Q: What does r2SCAN meta-GGA give for Ta at the Σ11 (113)[1-10] symmetric tilt grain boundary in fcc Rh (substituting for Rh, 8.35 solute atoms per nm²) (remark: the solute's site lies off the boundary plane)?
A: The shortest Ta-Rh contact is 2.54 Å, the nearest-neighbour Ta–Ta spacing (minimum) is 2.69 Å, the Q_Bader of solute Ta is 1.27 e and the Δδn (normal expansion, relative to clean GB) is 0.15 Å.